r2SCAN+rVV10 gives Pmc2_1 InGaN2(010) [wurtzite (10-10)] deposited on Pna2_1 MgGeN2(010) a W_sep of 1.84 J/m2, a shortest film–substrate distance of 1.88 Å and an interfacial dipole of -0.02 eV. r2SCAN+rVV10 predicts that R3m BaTiO3(11-20) deposited on F-43m BAs(110) has a W_sep of 1.51 J/m2, a shortest film–substrate distance of 1.42 Å and an interfacial dipole of -1.84 eV. r2SCAN+rVV10 gives P6/mmm YSi2(10-10) on C2/m CuAl(001) a W_sep of 3.09 J/m2, a shortest film–substrate distance of 2.34 Å and a contact potential difference Φ(YSi2) − Φ(CuAl) of 0.07 eV. r2SCAN+rVV10 gives P6/mmm ZrB2(10-11) deposited on Fm-3m SnTe(110) (remark: this method failed a lab check: work of separation) a W_sep of 1.78 J/m2. r2SCAN+rVV10 gives Pm-3m HoRh(111) deposited on P4/nmm BaHfN2(001) (remark: this method failed a lab check: work of separation) a W_sep of 1.64 J/m2. r2SCAN+rVV10 predicts that Pnma NiGe(001) deposited on P6_3/mmc Hf3Al3C5(0001) has a W_sep of 2.42 J/m2, a shortest film–substrate distance of 2.36 Å and a contact potential difference Φ(NiGe) − Φ(Hf3Al3C5) of 1.26 eV. r2SCAN+rVV10 gives Cmcm TlI(001) deposited on F-43m ZnSe(110) a W_sep of 0.38 J/m2, a shortest film–substrate distance of 2.72 Å and an interfacial dipole of -0.95 eV. r2SCAN+rVV10 predicts that Ni(111)/PbWO4(001) (remark: this method failed a lab check: a work of adhesion's change between two substrates) has a W_sep of 0.93 J/m2, an adhesion work (no more than twice the surface energy of the metal) of 0.93 J/m2 and a θc of 129 deg.